Computed values

compound, system, functional, shortest phosphoryl O–V bond [Å], longest V–O bond to the ligand's phosphoryl groups [Å], V–O bond length for the oxo ligand [Å], bond length R(V–OH) [Å], shortest V–Ow bond distance [Å], maximum V–O(water) bond length [Å]
VO(C2H5O7P2)(OH)(H2O)2²⁻ (aq), "distorted octahedral, doublet, ligand bound by 2 phosphoryl O, protonated at alcohol O and phosphoryl O; ligand, in any protonation state: 1-hydroxyethane-1,1-diphosphonate", B3LYP-D4/C-PCM with no outer waters, 1.976, 2.008, 1.608, 1.909, 2.133, 2.476